DFT results

[r2SCAN+rVV10] Sr2P (#166): density of states at the Fermi energy = 0.30 per eV per atom
[DFT-r2SCAN] LaNiZn2 (#160): 5d-projected local density of states at the Fermi level per eV per lanthanum atom = 1.35, 4f-projected local density of states at the Fermi level per eV per lanthanum atom = 0.12, 3d-projected local density of states at the Fermi level per eV per nickel atom = 0.52, 3d-projected local density of states at the Fermi level per eV per zinc atom = 0.012